Simulation summary

NiH3IO6·6H2O (Pc, monoclinic) | r²SCAN+rVV10 | electron effective mass at 4° from the a axis: 0.62 m_0 | electron mass 4° off the ab-plane normal: 1.0 m_0 | electron effective mass along the b axis: 1.1 m_0
YZnPO (R-3m, rhombohedral) | HSE06 | theoretical energy gap: 2.05 eV
Sc2Pd2Si (C2/c, monoclinic) | r2SCAN | minimum palladium–silicon bond distance d_min: 2.50 angstrom | minimum scandium–palladium bond distance d_min: 2.75 angstrom
YbAgMo2O8 (I-4) | r2SCAN | Ag local moment: 0.05 μ_B | Yb local moment: 0.87 μ_B